crystal & space group & case & method & remark & result \\
\hline
InBi (indium monobismuthide) & P4/nmm, no. 129 & dilute Sr impurity & r2SCAN+rVV10 & it replaces Bi; with a chemical potential of -0.05 eV for the replaced atom & heat of solution from its element -1.43 eV \\
IrO2 & P42/mnm & dilute Al solute & r2SCAN & it replaces Ir; with a chemical potential of -0.65 eV for the replaced atom & heat of solution from its element -6.28 eV \\
HfAl4C4 & P-3m1 & dilute Cu solute & r2SCAN & it replaces C; with a chemical potential of 0.0 eV for the replaced atom & heat of solution from its element 2.06 eV \\
eta-carbide-type Mo$_{3}$Fe$_{3}$N & - & dilute Sn impurity & r2SCAN & it replaces Fe; with a chemical potential of 0.0 eV for the replaced atom & heat of solution from its element 0.37 eV \\
HfTe5 & Cmcm & dilute Mn solute & r2SCAN+rVV10 & it replaces Hf; with a chemical potential of -3.02 eV for the replaced atom & heat of solution from its element -0.15 eV \\
tau-boride U$_{2}$Co$_{21}$B$_{6}$ & - & dilute Te impurity & r2SCAN & it replaces U; with a chemical potential of -0.98 eV for the replaced atom & heat of solution from its element 0.99 eV \\
B27 titanium monosilicide & - & dilute Ge impurity & r2SCAN & it replaces Si; with a chemical potential of -0.59 eV for the replaced atom & heat of solution from its element -0.19 eV \\
ordered Sn$_{0.25}$Ge$_{0.75}$ & P$\bar{4}$m2, no. 115 & dilute Si impurity & r2SCAN & it replaces Sn; with a chemical potential of 0.0 eV for the replaced atom & heat of solution from its element -0.04 eV \\
omega-zirconium & - & dilute Ga impurity & r2SCAN & it replaces Zr & heat of solution from its element -0.64 eV; heat of solution at saturation 0.95 eV; change of volume -6.8 Å³ per solute atom \\
hcp hafnium metal & - & dilute P impurity & r2SCAN & it replaces Hf & heat of solution from its element -0.60 eV; heat of solution at saturation 2.84 eV; change of volume -13.7 Å³ per solute atom \\
CoFe$_{2}$Se$_{4}$ & C2/m, no. 12 & dilute Ga impurity & r2SCAN & it replaces Fe; with a chemical potential of -0.56 eV for the replaced atom & heat of solution from its element -0.51 eV \\
TiRu$_{3}$O$_{8}$ & Immm, no. 71 & dilute Al impurity & r2SCAN & it replaces Ti; with a chemical potential of -7.78 eV for the replaced atom & heat of solution from its element -6.45 eV \\
L12 Mn$_{3}$Ge & Pm$\bar{3}$m, no. 221 & dilute Te impurity & r2SCAN & it replaces Ge; with a chemical potential of -0.48 eV for the replaced atom & heat of solution from its element 0.40 eV \\
L10 MnIr & P4/mmm, no. 123 & dilute Bi impurity & r2SCAN & it replaces Ir; with a chemical potential of -0.66 eV for the replaced atom & heat of solution from its element 1.55 eV \\
NbAs & I41md & dilute In solute & r2SCAN & it replaces As; with a chemical potential of -1.25 eV for the replaced atom & heat of solution from its element 2.07 eV \\
Ta$_{3}$Ni$_{20}$B$_{6}$ & Fm$\bar{3}$m, no. 225 & dilute Si impurity & r2SCAN & it replaces Ta; with a chemical potential of -1.67 eV for the replaced atom & heat of solution from its element -1.12 eV \\